Simulation summary

Mg2Ag3Cd3 intermetallic [P-6m2] was studied in PBEsol, where its formation enthalpy equals -0.2 eV per atom. SrCaSCl2 [P2/m] was studied in r²SCAN (remark: doubtful: it includes the strain energy of another functional's geometry), where its formation enthalpy equals -2.6 eV per atom. Ru3CuAl4 intermetallic [Pmmm] was studied in PET-OMat-S (machine-learned potential), where its formation enthalpy equals -0.6 eV per atom. Within r²SCAN, Ni2Pt2Al5Si3 [Fmm2] is found to have a formation enthalpy of -0.7 eV per atom. Within r2SCAN+rVV10+SOC, La2AgAuGa4 intermetallic [Amm2] is found to have a formation enthalpy of -0.7 eV per atom. CaLaIn4 intermetallic [F-43m] was studied in RPA@r2SCAN, where its formation enthalpy equals -0.4 eV per atom. LaCoNiGa5 intermetallic [C2/m] was studied in PBEsol, where its formation enthalpy equals -0.5 eV per atom. tribarium dinitride [C2/m] was studied in MACE-MPA-0 (machine-learned potential), where its formation enthalpy equals -0.4 eV per atom. Experimentally, Ba3N2 (phase not stated) has a formation enthalpy of -368 kJ/mol, or -0.763 eV/atom (298 K). Within r²SCAN, Li3Sn intermetallic [Fm-3m] is found to have a formation enthalpy of -0.4 eV per atom. the calcium tin telluride CaSn2Te3 [Immm] was studied in MACE-MPA-0 (machine-learned potential), where its formation enthalpy equals -0.7 eV per atom. Cr2MoCo5 intermetallic [Cmmm] was studied in r²SCAN, where its formation enthalpy equals 0.3 eV per atom. HfSn2S6 [P-31m] was studied in LAK (remark: doubtful: it includes the strain energy of another functional's geometry), where its formation enthalpy equals -0.9 eV per atom. Fe2In intermetallic [P-3m1] was studied in PET-OMat-S (machine-learned potential), where its formation enthalpy equals 0.2 eV per atom. Ga5AlP4Sb2 [P3m1] was studied in rSCAN (remark: doubtful: it includes the strain energy of another functional's geometry), where its formation enthalpy equals -0.4 eV per atom. Mo2AsN [Pmm2] was studied in rSCAN (remark: doubtful: it includes the strain energy of another functional's geometry), where its formation enthalpy equals -0.2 eV per atom. PbSb2S4 [R-3m] was studied in HSE06 (remark: doubtful: it includes the strain energy of another functional's geometry), where its formation enthalpy equals -0.3 eV per atom.